Calculated properties

Task: estimate the DFT-HSE06 result for a Zn atom occupying an Al lattice site paired with a C atom occupying an Al lattice site in alpha-alumina (space group No. 167) (charge -1, spin 1/2, about C1 symmetry, nucleus: O with 1 C at 1.39 Å and 3 Al at 1.95 to 2.22 Å, 1.39 Å from the atom with the most spin).
Answer: ¹⁷O HFC principal value Aii (lowest in magnitude) 0.08 MHz, ¹⁷O HFC principal value Aii (second largest in magnitude) -2.80 MHz, largest-magnitude principal value of the ¹⁷O hyperfine tensor -44.4 MHz and core-polarization contribution to the ¹⁷O isotropic hyperfine coupling constant 8.75 MHz

Q: What does DFT-HSE06 give for a Ta atom occupying a Hf lattice site paired with a Mg atom occupying a Hf lattice site in ferroelectric orthorhombic hafnium oxide (charge -2, spin 1/2, about C1 symmetry, nucleus: O with 1 Ta at 2.03 Å and 2 Hf at 2.11 to 2.15 Å, 2.03 Å from the atom with the most spin) (remark: the electron may be partly the host's own)?
A: The ¹⁷O HFC principal value Aii (lowest in magnitude) is -5.18 MHz, the ¹⁷O HFC principal value Aii (second largest in magnitude) is 7.67 MHz, the largest-magnitude principal value of the ¹⁷O hyperfine tensor is 8.56 MHz and the core-polarization contribution to the ¹⁷O isotropic hyperfine coupling constant is 1.62 MHz.